Crystal, Space group, Case, observed, Theory, Remark, Result
LiLaTiO4, P4/nmm, "(100) surface, 9.4 Å film", -, HSE06+D3(BJ)-ATM, -, CBM depth below vacuum 2.02 eV
GaCoNa2O4, "C2/m, no. 12", -, -, vdW-DF-cx, -, calculated Eg (direct) 1.054 eV
IrPd2NiGe2, P21/m, "(010) surface, 7.5 Å film", -, r²SCAN, -, surface energy 1.63 J/m^2
Zn4SeTe3, Amm2, -, -, SCAN, doubtful: it includes the strain energy of another functional's geometry, E_f -0.53 eV atom⁻¹
orthorhombic PdSe2, -, "(100) slab, film thickness 9.5 Å", -, GGA-PBEsol, -, mean density of states in a window of roughly ±0.2 eV centred on EF 0.428 states/eV per atom
ferruccite (NaBF4), "Cmcm, no. 63", "(001) slab, film thickness 6.9 Å", -, GGA-PBE, -, calculated Eg (direct) 7.700 eV
InSbTe3, "R3m, no. 160", "2D slab, 1L", -, PBE+D3(BJ), doubtful, CBM depth below vacuum 4.51 eV
ordered AlAs0.5Sb0.5, "P3m1, no. 156", "neutral vacant arsenic site (site 3 of 3), vs. pure elements, 48 atoms/cell", -, GGA-PBEsol, doubtful, defect formation enthalpy ΔHf 3.31 eV
gahnite (Al2ZnO4), -, "neutral hydrogen in an interstitial position, 28-atom simulation cell", -, GGA-PBEsol, -, total magnetic moment per cell 1 μB
CuAuZr2Hf2, "C2/m, no. 12", "(100) slab, film thickness 11.2 Å", -, GGA-PBEsol, -, mean density of states in a window of roughly ±0.2 eV centred on EF 1.429 states/eV per atom
Al2Si2O7, "C2/c, no. 15", "(001) slab, film thickness 13.2 Å", -, GGA-PBE, -, valence band maximum below the vacuum level 6.85 eV
cubic NbC, -, "(001) slab, film thickness 13.4 Å", NbC (Fm-3m): mean surface energy = 2.35 J/m², SevenNet-0 (machine-learned potential), -, surface energy 1.50 J/m^2
MoGeSi, "I4mm, no. 107", "(110) slab, film thickness 4.6 Å", -, WC, -, mean density of states in a window of roughly ±0.2 eV centred on EF 0.736 states/eV per atom
ordered K0.5Na0.5LiTe, "Pmma, no. 51", "(110) slab, film thickness 7.0 Å", -, PBE+D3(BJ), doubtful: it includes the strain energy of another functional's geometry, surface energy 0.52 J/m^2
β-Si3N4, P63/m, "neutral Li interstitial, 28-atom cell, N-rich", -, GGA-PBE, -, defect formation enthalpy ΔHf 2.22 eV
TaNbC2, R-3m, -, -, GGA-PBEsol, -, mean density of states in a window of roughly ±0.2 eV centred on EF 0.337 states/eV per atom; average electron speed at the Fermi level 7.328 10⁵ m/s